Crystal; Space group; Functional; Remark; Result
La1 O6 Pu1 Sr2; P2_1/c, No. 14; r2SCAN; -; E_form -3.30 eV/atom
KVO(PO4); P212121; r2SCAN+U; -; "⟨V_Bader⟩(K) 19.3 Å3; ⟨V_Bader⟩(V) 8.3 Å3; ⟨V_Bader⟩(P) 2.8 Å3; ⟨V_Bader⟩(O) 17.2 Å3"
F9 Ni1 Rb3 Zn2; P-3m1, No. 164; r2SCAN+U; -; VB1–VB2 splitting in the spin channel of the VBM 0.18 eV
HfP2S7; Fddd; r2SCAN+rVV10; -; average electron effective mass 1.70 m_0
Pr2 Tl1; Pmmn, No. 59; r2SCAN; -; "5d-projected local density of states at the Fermi level per eV per praseodymium atom 0.64; 6s-projected local density of states at the Fermi level per eV per thallium atom 0.012; 6p-projected local density of states at the Fermi level per eV per thallium atom 0.37"
Mg5 Zn1; Pmma, No. 51; r2SCAN; -; E_form -0.01 eV/atom
Cu2 Na2 Se4 U1; C2/m, No. 12; HSE06; -; calculated energy band gap 1.74 eV
Na1 Ni4 P3; P4/mmm, No. 123; r2SCAN; -; maximum ρλ over the transport axes 18.9 ×10⁻¹⁶ Ω m²
Ca2 Na1 O4 Rh1; Cmmm, No. 65; r2SCAN shifted to the HSE06 gap; -; "refractive index na at 589 nm 2.05; n (E ∥ b, λ = 589 nm) 2.11; nc(589 nm) 2.24"
Cu1 La2 O6 Pt1; C2/m, No. 12; r2SCAN; -; "stiffness coefficient c44 44.4 GPa; stiffness coefficient c55 48.5 GPa; stiffness coefficient c66 22.0 GPa; stiffness coefficient c15 -32.1 GPa; stiffness coefficient c25 -19.3 GPa; stiffness coefficient c35 -24.8 GPa"
Ti5Co4In; P4/mmm; r2SCAN; -; "⟨V_Bader⟩(Ti) 10.7 Å3; ⟨V_Bader⟩(Co) 16.9 Å3; ⟨V_Bader⟩(In) 24.2 Å3"
RbLaS2; R-3m; r2SCAN+rVV10; -; average electron effective mass 0.67 m_0
SrAu4Sn; F-43m; r2SCAN; -; "abs. cross section per particle volume (small sphere in water, 400–700 nm) 16 μm²/μm³; abs. cross section per particle volume (small sphere in water, 700–1350 nm) 6.0 μm²/μm³"
O1 Pb3 Zr5; P6_3/mcm, No. 193; r2SCAN; -; maximum ρλ over the transport axes 36.7 ×10⁻¹⁶ Ω m²
Cu4 Si4 Y3; Immm, No. 71; r2SCAN; metallic, and in good metals electrons carry most of the heat; "Wiedemann–Franz estimate of κe at T = 300 K 37 W/m-K; bulk/shear modulus ratio 1.39; longitudinal sound velocity 6.25 km/s; shear wave velocity 3.79 km/s; average sound velocity 4.19 km/s; characteristic Debye temperature Θ 487 K; minimum lattice thermal conductivity 1.2 W/m-K"
(NO)(BrF4); I4cm; r2SCAN with spin–orbit coupling; -; "SOC-induced valence-band spin splitting 0.00 meV; spin splitting of the conduction band 0.00 meV"